DFT results

(001) tin sesquiselenide surface (space group Pnma), 14.3 Å film | HSE06 | calculated E_gap: 0.98 eV
(110) MnRhNiGa surface (space group F-43m), 8.3 Å film | r²SCAN | average nearest-neighbour interatomic distance: 2.506 Å | film thickness t from the outermost nuclear positions: 6.531 Å | closest atom–atom distance: 2.426 Å